Computed values

clean TiN(100), reaction [C4H9O3P]H* + Mo(NtBu)2(NMe2)2 → [C4H9O3P]Mo(NtBu)2(NMe2)* + HNMe2 (Mo(NtBu)2(NMe2)2 = bis(tert-butylimido)bis(dimethylamido)molybdenum) at a full inhibitor layer of butylphosphonic acid (bound by BuPO3H2 → PC4H10O3* + ½ H2; 5.6 per nm²), 10 Pa gas pressure, 1.78 nm² cell; transition-state theory on optB88-vdW//r²SCAN+rVV10 (remark: not checked against measurements; from a constrained structure, not a true saddle; its electronic state is in doubt; with estimated vibrations); log10 of the rate constant from the adsorbed state in s⁻¹ at 250 °C -81.2
Si2N2O (amorphous), reaction Si-N + HF → Si-F + H-N of one molecule with one Si-N bond, for a single 1.73 Å bond selected for its low transition-state energy, attacked Si coordinated by 3 O and 1 N, leaving N by 3 Si at 116° and 123° to that bond; rev-vdW-DF2 on r²SCAN+rVV10 geometries (remark: not checked against measurements; a learned potential made the glass); ΔE(free molecule + empty glass → pre-reaction complex) -0.18 eV
ordered Si0.5Ge0.5 (F-43m), PKA on the Ge sublattice, PKA bonded to 4 Si, 144-atom supercell, 0 K, recoil along [-0.08 -1 -0.75], 33° from the direction to a bonded neighbor, impact parameter 0.6 Å relative to the Ge atom 3.9 Å ahead; r²SCAN molecular dynamics; maximum PKA displacement at a recoil energy of 46.9 eV 6.22 Å; maximum PKA displacement at a recoil energy of 51.4 eV 6.32 Å
PtSi (Pnma), freestanding 1.08 nm (010) film, thickness of 6 atomic planes; PBEsol + non-self-consistent spin-orbit coupling on rescaled r²SCAN geometries; DOS at E_F 0.356 states/(eV atom)